Relaxed structures from a DFT study of these cases:
- the reaction Sn* + F* + iPrOH(g) → Sn(OiPr)* + HF(g) at a top Sn atom (originally bonded to 5 O and 1 F) on fluorinated rutile SnO2(110), with 9.3 F per nm²
- the reaction Sn(OiPr)* + 3 F* → Sn vacancy + SnF3(OiPr)(g) at a top Sn atom (originally bonded to 5 O and 1 F) on fluorinated rutile SnO2(110), with 9.3 F per nm²
- the reaction Sn* + 4 F* → Sn vacancy + SnF4(g) at a top Sn atom (originally bonded to 5 O and 1 F) on fluorinated rutile SnO2(110), with 9.3 F per nm²
- the reaction Sn* + 4 F* + iPrOH(g) → Sn vacancy + SnF3(OiPr)(g) + HF(g) at a top Sn atom (originally bonded to 5 O and 1 F) on fluorinated rutile SnO2(110), with 9.3 F per nm²
- a top Sn atom (originally bonded to 5 O and 1 F) carrying 1 OiPr (the surface has 1 F fewer) on fluorinated rutile SnO2(110), with 9.3 F per nm²

They can include metastable forms and reference structures, such as a clean host or a free molecule. Learned potentials proposed many of the starting structures, and made any amorphous part.

A slab (C3F23H7O85Sn48), relaxed in r2SCAN+rVV10 with the first 78 atoms held:
166
Lattice="11.7086 0 0 4.0184 10.9974 0 0 0 35" pbc="T T F"
F 2.622 1.834 6.001
F 5.241 3.667 6.001
F 7.865 5.499 6.001
F 10.487 7.33 6.001
F 13.108 9.16 6
F 4.019 10.996 6
F 7.162 0.92 6.77
F 9.783 2.751 6.77
F 12.404 4.586 6.769
F 3.317 6.419 6.77
F 5.939 8.251 6.77
F 8.559 10.085 6.769
Sn 11.705 0.003 7.896
Sn 2.618 1.837 7.897
Sn 5.239 3.67 7.898
Sn 7.86 5.502 7.898
Sn 10.481 7.336 7.897
Sn 13.102 9.168 7.897
O 9.626 0.187 8.003
O 4.697 1.655 8.011
O 12.247 2.02 8.004
O 7.318 3.487 8.01
O 3.159 3.853 8.006
O 9.939 5.321 8.011
O 5.781 5.686 8.006
O 12.56 7.154 8.012
O 8.402 7.519 8.005
O 3.473 8.987 8.01
O 11.023 9.352 8.005
O 6.094 10.82 8.011
Sn 5.851 0.004 8.1
Sn 8.472 1.837 8.101
Sn 11.093 3.67 8.098
Sn 13.714 5.503 8.1
Sn 4.627 7.336 8.1
Sn 7.248 9.169 8.099
O 7.161 0.921 9.353
O 9.782 2.755 9.352
O 12.402 4.587 9.352
O 3.316 6.42 9.352
O 5.937 8.254 9.352
O 8.558 10.087 9.352
O 11.704 0.006 9.982
O 2.617 1.838 9.983
O 5.239 3.671 9.983
O 7.86 5.503 9.983
O 10.481 7.336 9.983
O 13.102 9.17 9.983
Sn 1.308 0.92 11.277
Sn 3.929 2.753 11.277
Sn 6.55 4.586 11.278
Sn 9.171 6.419 11.278
Sn 11.792 8.252 11.277
Sn 14.413 10.085 11.277
O 9.217 0.772 11.363
Sn 7.162 0.921 11.416
O 5.106 1.071 11.364
O 11.839 2.604 11.364
Sn 9.783 2.753 11.415
O 7.727 2.903 11.363
O 2.751 4.437 11.364
Sn 12.404 4.586 11.414
O 10.348 4.736 11.364
O 5.373 6.27 11.362
Sn 3.317 6.42 11.415
O 12.969 6.569 11.362
O 7.994 8.103 11.363
Sn 5.938 8.252 11.415
O 3.882 8.402 11.363
O 10.614 9.936 11.362
Sn 8.559 10.085 11.415
O 6.503 10.235 11.362
O 11.706 0.004 12.594
O 2.618 1.837 12.595
O 5.239 3.671 12.595
O 7.86 5.504 12.595
O 10.482 7.336 12.595
O 13.102 9.169 12.594
O 7.159 0.923 13.46
O 9.775 2.753 13.455
O 12.403 4.591 13.452
O 3.314 6.423 13.454
O 5.935 8.256 13.453
O 8.562 10.092 13.456
Sn 11.705 0.007 14.629
Sn 2.617 1.839 14.631
Sn 5.238 3.672 14.632
Sn 7.859 5.505 14.631
Sn 10.48 7.337 14.63
Sn 13.101 9.171 14.63
O 9.649 0.154 14.685
O 4.673 1.69 14.693
O 12.27 1.989 14.676
O 7.293 3.523 14.692
O 3.181 3.822 14.68
O 9.914 5.354 14.687
O 5.803 5.655 14.68
O 12.536 7.188 14.688
O 8.425 7.487 14.677
O 3.449 9.022 14.69
O 11.046 9.318 14.685
O 6.07 10.854 14.688
Sn 5.855 0.008 14.788
Sn 8.465 1.835 14.784
Sn 11.092 3.67 14.763
Sn 13.714 5.504 14.771
Sn 4.627 7.338 14.771
Sn 7.25 9.171 14.766
O 7.168 0.913 16.093
O 9.793 2.746 16.061
O 12.403 4.584 16.064
O 3.317 6.419 16.066
O 5.941 8.251 16.063
O 8.56 10.077 16.067
O 11.702 0.018 16.691
O 2.604 1.853 16.694
O 5.227 3.686 16.693
O 7.851 5.523 16.692
O 10.475 7.338 16.692
O 13.097 9.177 16.692
Sn 1.304 0.927 17.947
Sn 3.924 2.759 17.945
Sn 6.547 4.593 17.941
Sn 9.165 6.425 17.945
Sn 11.788 8.253 17.938
Sn 14.415 10.089 17.934
O 5.066 1.106 18.014
O 7.712 2.957 18.002
O 10.321 4.774 18.037
O 12.943 6.605 18.034
O 3.859 8.44 18.029
O 6.473 10.273 18.033
O 9.247 0.741 18.08
O 11.857 2.577 18.054
Sn 9.779 2.762 18.138
O 2.77 4.411 18.056
Sn 12.4 4.592 18.148
O 5.392 6.243 18.054
O 8.014 8.076 18.054
Sn 5.936 8.258 18.149
O 10.63 9.893 18.07
Sn 7.152 0.934 18.213
Sn 3.314 6.426 18.151
Sn 8.554 10.094 18.15
F 11.707 0.002 19.278
F 2.612 1.842 19.279
F 5.236 3.679 19.272
F 7.858 5.508 19.279
F 10.483 7.326 19.279
F 13.12 9.158 19.269
F 9.774 2.768 20.043
F 12.386 4.602 20.049
F 5.92 8.267 20.048
O 6.959 1.118 20.134
F 3.289 6.457 20.051
F 8.506 10.092 20.051
H 8.819 0.42 20.762
H 11.122 9.526 20.794
C 7.803 0.551 21.156
C 11.262 10.219 21.624
H 8.258 2.513 21.925
H 10.287 10.362 22.091
C 7.849 1.569 22.281
H 11.941 9.755 22.343
H 6.843 1.733 22.671
H 8.48 1.198 23.09

A molecule (C3F3H7OSn), relaxed in r2SCAN+rVV10:
15
C3F3H7OSn
Sn 1.947 1.187 0.055
F 1.509 2.4 1.447
F 3.005 -0.176 0.854
F 3.057 2.154 -1.132
O 0.436 0.499 -0.925
C -0.333 -0.589 -0.354
C -1.631 -0.625 -1.132
C -0.546 -0.389 1.133
H 0.224 -1.519 -0.523
H -2.198 0.292 -0.963
H -1.432 -0.719 -2.199
H -2.236 -1.475 -0.814
H 0.404 -0.411 1.682
H -1.159 -1.191 1.549
H -1.045 0.563 1.324
